At the r²SCAN on HSE06 geometries level, a bismuth substitutional on titanium (Bi_Ti) in anatase (O2Ti) (charge 0, spin 1/2, about D2d symmetry, nucleus: Ti with 6 O at 1.89 to 2.04 Å, 3.85 Å from the atom with the most spin, mean of 4 alike) (remark: this charge is never the stable one) shows a nuclear quadrupole coupling constant CQ of ⁴⁷Ti of -23.0 MHz and a N↑ − N↓ in the atom's Voronoi cell of 0.021 electrons.